DFT results

According to DFT (r2SCAN), an O atom (bonded to 1 In and 2 Ga; 3.43 Å from the defect) at interstitial H (charge +1; as a hydroxyl; nearest metals Ga at 2.5 Å, Zn at 2.5 Å, Zn at 2.7 Å, Ga at 2.8 Å and Ga at 3.0 Å) in amorphous InGaZnO4 (remark: not checked against measurements; a learned potential made the glass; includes a lasting rearrangement of the glass; without the cell's charged background, about 0.2 eV higher per unit of positive charge; with the core hole its sign may differ) has an initial-state O 1s core-level shift (CLS) from the mean O binding energy in the defect-free film of -0.38 eV and a change in the atom's initial-state O 1s binding energy on introducing the defect of -0.09 eV.
According to HSE06-D3(BJ)//r2SCAN+rVV10, the reaction O-[C3H9Si]* + Hf(MeCp)2Me(OMe) → O-Hf(MeCp)2(OMe)* + [C3H9Si]Me (Hf(MeCp)2Me(OMe) = methoxo(methyl)bis(methylcyclopentadienyl)hafnium) at a full inhibitor layer of (dimethylamino)trimethylsilane (bound by SiMe3(NMe2) + H* → SiC3H9* + C2H7N; 2.8 per nm²), less one molecule per cell, on amorphous SiO<sub>2</sub> film surface with an areal OH density of 4.1/nm² (1.45 nm² of surface per supercell) (remark: not checked against measurements; one patch of a glass that a learned potential made; the separated products may be too high; the slab has a lower form) has an overall energy change of reaction from isolated reactants to isolated products of -0.33 eV.